DFT results

V3BC (Cmcm) / LDA (remark: doubtful: it includes the strain energy of another functional's geometry) / energy of mixing from V3C2 and V3B2 in the Cmcm structure -147.3 meV/atom